Simulation summary

Formula	Space group	System	Theory	Remark	Result
α-quartz SiO2	P3221	Zr on Si's site next to interstitial Cu, charge +2, spin 1/2, about C1 symmetry, nucleus: Cu with 4 O at 1.88 to 2.28 Å, part of the defect and with the most spin	PBEsol on HSE06 geometries	transition-metal guests' couplings missed their lab check; much of the isotropic part may be the PAW potential's error; the orbital term is left out, and may be large	isotropic hyperfine coupling constant a_iso for ⁶³Cu 74.3 MHz
OH-terminated m-HfO₂(001) (7.6 bridging OH nm⁻²)	-	F atom (bonded to B, and to Hf of the surface) of intact adsorbed BF3, adsorbate coverage of 0.95 per nm²	r2SCAN ΔSCF on r2SCAN+rVV10 geometries	its lab check passed, but had no case like this	BE(F 1s) relative to E_vac of the surface prior to adsorption (single-line experimental calibration) 691.33 eV